crystal; symmetry; system; method; remark; result
bond scission of adsorbed AlHF that gives AlF* and H* on rhodium (111); -; -; rev-vdW-DF2; -; "length of the breaking Al-H bond in the transition state 2.40 Å; TS imaginary mode frequency with a frozen slab (absolute value) 312 cm-1; Q_ads^TS (Bader, net) 1.08 e; ZPE correction to E_a,fwd -0.03 eV"
bulk HfO2; P21/c; etch reaction HfO2(s) + 4 Hhfac(g) → Hf(hfac)4(g) + 2 H2O(g); HSE06-D3(BJ)//r2SCAN+rVV10; only r2SCAN+rVV10 has a lab check's verdict; total reaction energy per atom removed -0.27 eV
alpha-Al2O3; -; Ru_Al defect, defect charge of -1; r²SCAN; such values missed their lab check, which had only other elements; "Al 2p E_B(defective) − E_B(pristine) in the initial-state picture for an atom 2.6 Å from the defect centre -0.32 eV; initial-state E_B(defective) − E_B(pristine) for Al 2p, averaged over 3 atoms 2.8 Å from the defect center -0.44 eV; initial-state E_B(defective) − E_B(pristine) for Al 2p, averaged over 3 atoms 3.3 Å from the defect center -0.52 eV; initial-state E_B(defective) − E_B(pristine) for Al 2p, averaged over 2 atoms 3.6 Å from the defect center -0.51 eV"
(111)-oriented CoSi2 with a bare surface ending in the atomic planes Si, Co, Si; -; "surface Si atom (bonded to 3 Co and 2 Si, and to Cl of the adsorbate; level with the adsorbate-free surface's top heavy atom) beside reacted SiMeCl3 (split into CH3Cl2Si (on Co and Si) and Cl (on Co and Si)), surface coverage 0.91 nm⁻²"; RPBE ΔSCF on r2SCAN+rVV10 geometries; "its lab check passed, but had no case like this; other products may be lower"; "binding energy E_b of the silicon 2p3/2 level with respect to the Fermi energy after calibration to one experimental line 99.65 eV; binding energy offset of the silicon 2p3/2 photoemission peak from the substrate's own peak 0.15 eV"